DFT results

According to rev-vdW-DF2, V$_{3}$SSe$_{5}$ (space group Cm, no. 8) has a mean density of states in a window of roughly ±0.2 eV centred on E$_{F}$ of 0.508 states/eV per atom, a spin polarization near the Fermi level of -38.10 % and a max. atomic spin moment m$_{s}$ of 0.823 μB.

According to PBEsol, In$_{3}$AsS$_{3}$ (space group Cm, no. 8) has a calculated smallest direct gap of 0.362 eV.

According to r2SCAN, Ni$_{3}$In$_{2}$Bi intermetallic (space group P6/mmm, no. 191) ((0001) plane strained biaxially by +2.25%) has an out-of-plane strain normal to (0001) of -1.600 %.

According to vdW-DF-cx, MgHf$_{3}$N$_{4}$ (magnesium hafnium nitride) (space group Pm$\bar{3}$m, no. 221) has a Poisson's ratio (Hill) of 0.208, an aggregate compressional wave velocity V$_{P}$ of 6.619 km s⁻¹, a polycrystalline transverse sound velocity of 4.017 km s⁻¹ and a θ$_{D}$ from the mean sound velocity of 588.7 K.

At the N12 level, CuSe (copper selenide) (space group I4/m, no. 87) (using the AuSe cell parameters) shows a mean density of states in a window of roughly ±0.2 eV centred on E$_{F}$ of 0.421 states/eV per atom.

At the WC level, TiMn$_{2}$ intermetallic (space group Fd$\bar{3}$m, no. 227) (↑↑↓↓ spin order) shows a mean density of states in a window of roughly ±0.2 eV centred on E$_{F}$ of 1.602 states/eV per atom and a max. atomic spin moment m$_{s}$ of 0.000 μB.

At the PET-OMAD-S (machine-learned potential) level, SrCd$_{6}$ZnAg$_{3}$ intermetallic (space group Amm2, no. 38) shows a volume per atom of 21.3 A^3/atom.

At the PBEsol level, BeHg$_{3}$SeTe$_{3}$ (space group Amm2, no. 38) (at 2 gigapascals) shows a reflectance (589 nm) of 38.29 %, a real refractive index (589 nm) of 3.546, an imaginary part of the refractive index at 589 nm of 1.523, a real refractive index (193 nm) of 1.497 and an imaginary part of the refractive index at 193 nm of 2.233.

According to vdW-DF2, CoCd2 (space group Fddd) has a calculated VBM–CBM gap of 0.00 eV.

According to r2SCAN+rVV10, C$_{4}$H$_{9}$N$_{7}$ (space group P2$_{1}$/m, no. 11) (at 2 gigapascals) (remark: doubtful) has a CBM effective mass of 2.96 m0.

At the rev-vdW-DF2 level, Sn$_{3}$Zr$_{2}$SSe$_{9}$ (space group P3m1, no. 156) (+3% [11$\bar{2}$0] uniaxial strain) shows a volume per atom of 25.9 A^3/atom.

According to HSE06+D3(BJ), trigonal Pd3TeSSe4 (space group P3m1, trigonal) has a calculated VBM–CBM gap of 0.00 eV.

According to PET-OMat-S (machine-learned potential), V7Ge (space group I4/mmm) (remark: without LO-TO splitting) has a highest-frequency Γ mode without LO–TO splitting of 282 cm-1.

According to LDA, Na$_{2}$AgAuSe$_{2}$ (sodium silver gold selenide) (space group P$\bar{6}$m2, no. 187) has a mean density of states in a window of roughly ±0.2 eV centred on E$_{F}$ of 0.038 states/eV per atom.

According to r2SCAN, Ta$_{3}$ZrW$_{2}$C$_{3}$ (tantalum zirconium tungsten carbide) (space group P3m1, no. 156) has a volume per atom of 13.7 A^3/atom.

At the PET-MAD-S 1.6 (machine-learned potential) level, Be$_{2}$Ge$_{2}$P$_{3}$As (space group C2, no. 5) shows a lowest optical-branch frequency at the BZ center (negative for an imaginary mode) of 130.2 cm-1.